{"formula": "TiN(111), with a full layer of NH in the places of the next N", "case": "reaction N-H* + HfCl4 → N-HfCl3* + HCl (first ligand exchange), surface supercell of 0.93 nm²", "xc": "r2SCAN+rVV10", "remark": "not checked against measurements", "E_ads before reaction (negative = bound) [eV]": -1.55, "E(separated products) − E(separated reactants) [eV]": -1.20, "E(adsorbed products) − E(separated reactants), before desorption [eV]": -1.64, "desorption energy of the gaseous product [eV]": 0.44}
{"formula": "alpha-quartz SiO2", "sg": "P3221", "case": "nearest-neighbor C_Si–N_O pair, charge 0, spin 1/2, about C1 symmetry, nucleus: O with 1 C at 1.39 Å and 1 Si at 1.64 Å, 2.26 Å from the atom with the most spin", "xc": "DFT-HSE06", "p-orbital spin population in the atom's PAW sphere [electrons]": 0.044}